Simulation summary

crystal  space group  case  method  result
Ba2CaNbO6  C2/m, #12  -  PBEsol  energy of formation -2.81 eV per atom
IrAgSn4  P4/mmm, #123  -  PET-OMat-S (machine-learned potential)  shear modulus (Hill average) 14.61 GPa; Young's modulus (Hill average) 40.68 GPa; elastic constant C11 88.52 GPa; elastic constant C12 70.50 GPa; elastic constant C13 49.25 GPa; elastic constant C33 68.77 GPa
PtNO2F6  Cmmm  at 1.5 GPa  rVV10  lowest optical phonon at the zone centre (negative if imaginary) -34.15 cm⁻¹
ZrVAg  P4/nmm, #129  at 5 GPa  PBEsol  volume 16.6 Å³ per atom